Computed values

grossular (Ca3Al2Si3O12); r2SCAN; Al quadrupolar coupling magnitude: 3.47 MHz; highest zero-field quadrupole resonance frequency of the Al nuclei: 1.04 MHz; electric field gradient (EFG) Vzz at silicon nuclei: -1.37 ×10²¹ V/m²; asymmetry parameter η of the Si EFG tensor: 0.00; electric field gradient (EFG) Vzz at oxygen nuclei: 7.12 ×10²¹ V/m²; asymmetry parameter η of the O EFG tensor: 0.37